Simulation summary

Calculations on tetragonal Y3AgZn2 (space group P4/mmm, no. 123) with r2SCAN+rVV10 yield a mean atomic volume of 22.7 A^3/atom.